{"compound": "Ta2MoN3 (tantalum molybdenum nitride)", "space_group": "P-6m2", "system": "N-site P (next to 6 Ta), 1 out of 12", "method": "HSE06 hybrid DFT", "substitution energy E_sub [eV]": 3.00}
{"compound": "Cs2Li3GaO4 (cesium lithium gallium oxide)", "space_group": "Ibam", "system": "Li-site Na (site 2 of 2), 1 out of 12", "method": "SG4", "substitution energy E_sub [eV]": 1.19}
{"compound": "Mg3HgTe4", "space_group": "P-43m", "system": "Br substituting for Te, 1 in 16", "method": "r2SCAN+SOC", "remark": "doubtful: it includes the strain energy of another functional's geometry", "substitution energy E_sub [eV]": 0.13}
{"compound": "TaNbP2 (tantalum niobium phosphide)", "space_group": "Pc", "system": "P-site O (next to 1 Nb and 5 Ta), 1 out of 16", "method": "SevenNet-0 (machine-learned potential)", "substitution energy E_sub [eV]": -0.49}
{"compound": "Ni6Cu4Sn3Bi", "space_group": "Cm", "system": "Sb substituting for Sn (8-fold site), 1 in 9", "method": "HSE06 hybrid DFT", "substitution energy E_sub [eV]": -0.16}
{"compound": "NbMoS3Se", "space_group": "Cm", "system": "Se-site P (next to 3 Mo), 1 out of 6", "method": "DFT-LDA", "remark": "doubtful: it includes the strain energy of another functional's geometry", "substitution energy E_sub [eV]": 1.19}
{"compound": "B4PAs2Sb", "space_group": "Pmm2", "system": "P-site S, 1 out of 8", "method": "AM05", "remark": "doubtful: it includes the strain energy of another functional's geometry", "substitution energy E_sub [eV]": 1.97}
{"compound": "Ca3MnN4 (calcium manganese nitride)", "space_group": "Pmn21", "system": "Ca-site Na (site 1 of 2), 1 out of 12", "method": "PET-OMat-S (machine-learned potential)", "substitution energy E_sub [eV]": 1.63}
{"compound": "Ti3Al (trititanium aluminide)", "space_group": "P63/mmc", "system": "Al-site Hg, 1 out of 12", "method": "r2SCAN meta-GGA", "substitution energy E_sub [eV]": 1.09}
{"compound": "Mg2Sc3Pd3", "space_group": "P63/mcm", "system": "Zr substituting for Sc, 1 in 12", "method": "DFT (PBEsol)", "substitution energy E_sub [eV]": 0.31}
{"compound": "D022 vanadium trialuminide", "system": "vanadium-site Rh, 1 out of 9", "method": "DFT (PBEsol)", "substitution energy E_sub [eV]": -0.59}
{"compound": "Rb2NaMgF6 (rubidium sodium magnesium fluoride)", "space_group": "Fm-3m", "system": "Mg-site Li, 1 out of 4", "method": "DFT (PBEsol)", "substitution energy E_sub [eV]": 5.79}